First-principles data

CoGaS₃ (space group R3m) was studied in HSE06, where its calculated band gap equals 2.03 eV.
Pb2Ta2O7 (space group Ima2) was studied in r2SCAN+rVV10, where its calculated band gap equals 2.90 eV.
Within HSE06, CaBiGe(OH)Se₃ (space group C2/m) is found to have a calculated band gap of 1.15 eV.
antimony tritelluride (Sb₂Te₃) (space group P3̄c1) was studied in HSE06, where its calculated band gap equals 0.75 eV. As measured, Sb2Te3 (phase not stated) has a band gap of 0.3 eV (approximate value, p-type).
Within HSE06, pyrochlore lutetium stannate is found to have a calculated band gap of 4.42 eV.
Within HSE06, BaInI₃ (space group P2₁/c) is found to have a calculated band gap of 2.73 eV.
Within HSE06, CsAgHfTe₃ (space group Cmcm) is found to have a calculated band gap of 0.42 eV.
Sm₂Ti₃O₉ (space group P3̄c1) was studied in r2SCAN (remark: 4f levels left out), where its calculated band gap equals 2.80 eV.